Computed values

HfPdMnGa in F4̄3m was studied in MACE-MPA-0 (machine-learned potential), where its E_f equals -0.37 eV atom⁻¹.
Within WC, Sr2ZnO3 in P-3m1 (remark: doubtful) is found to have a hole conductivity effective mass (directional harmonic mean) of 1.290 m₀.